Calculated properties

Calculations on a single W adatom at a triangular-microfacet step edge (B step) on the (111) face of Ag with DFT-PBEsol (remark: the same calculation in r2SCAN+rVV10 missed its lab check on barriers; the adatom is metastable, as it's lower once it enters or rearranges the surface; it may sink or react before it hops) yield a hopping barrier on the upper terrace of 0.018 eV, a hopping barrier along the step's foot of 0.387 eV, a barrier for descending the step by a hop, from its upper edge of 0.603 eV, a Ehrlich-Schwoebel barrier by a hop (descent saddle less terrace saddle) of 0.579 eV, a barrier for descending the step by exchange, from its upper edge of 0.000 eV and a Ehrlich-Schwoebel barrier by exchange (descent saddle less terrace saddle) of -0.024 eV.